Calculated properties

Compound & Symmetry & System & Theory & Result \\
\hline
LaAlSi & I4$_1$md & - & PBEsol & lowest zone-centre optic mode frequency (negative when imaginary) 111.5 cm^-1 \\
NbMoS$_3$Se & P3m1 & - & rVV10 & lowest zone-centre optic mode frequency (negative when imaginary) 23.69 cm^-1 \\
Ir$_4$P$_4$Te$_3$S & R3 & -1.5% (0001) biaxial strain & r²SCAN & lowest zone-centre optic mode frequency (negative when imaginary) 113.2 cm^-1 \\
Mg$_6$ZnSi & Pm$\bar{3}$ & - & HSE06 & lowest zone-centre optic mode frequency (negative when imaginary) 82.03 cm^-1 \\
V$_2$Ni$_2$PtPd & Pmm2 & -1.5% (100) biaxial strain & HSE06 & lowest zone-centre optic mode frequency (negative when imaginary) 76.80 cm^-1 \\
Ga$_2$AlP$_2$As & Cm & [100] axis strained uniaxially by -0.8% & PBEsol & lowest zone-centre optic mode frequency (negative when imaginary) 63.71 cm^-1; relative permittivity ε$_r$ (electronic contribution, averaged over directions) 10.51; static refractive index n(0) averaged over directions 3.242 \\
AgGaSnO$_4$ & I$\bar{4}$ & - & SevenNet-0 (machine-learned potential) & lowest zone-centre optic mode frequency (negative when imaginary) 55.85 cm^-1 \\
Y$_6$Ge$_3$Se$_2$S & C2/m & - & SevenNet-l3i5 (machine-learned potential) & lowest zone-centre optic mode frequency (negative when imaginary) 70.67 cm^-1 \\
W2Nb2GeSi7 & P4mm & - & MACE-MPA-0 (machine-learned potential) & lowest zone-centre optic mode frequency (negative when imaginary) 71.80 cm^-1 \\
Ag$_3$NbSe$_4$ & P$\bar{4}$3m & - & PBEsol & lowest zone-centre optic mode frequency (negative when imaginary) 43.80 cm^-1; relative permittivity ε$_r$ (electronic contribution, averaged over directions) 6.114; mean phonon thermal conductivity κ$_{ph}$ at a temperature of 300 K 2.786 W/(m K); isotropic average of the lattice thermal conductivity tensor at 300 K in the absence of isotopic disorder 2.804 W/(m K); static refractive index n(0) averaged over directions 2.473; birefringence Δn (n$_e$ − n$_o$) 0.000 \\
CdHg$_3$Te$_4$ & I$\bar{4}$2m & pressure: 1 GPa & r²SCAN & lowest zone-centre optic mode frequency (negative when imaginary) 14.87 cm^-1 \\
K2SeCl4 & I4/mmm & - & vdW-DF2 & lowest zone-centre optic mode frequency (negative when imaginary) 54.59 cm^-1 \\